First-principles data

Task: estimate the DFT-PBEsol result for Ti7In4 (R-3m) (+0.5% uniaxial strain along [0001]).
Answer: volume 18.6 Å3/atom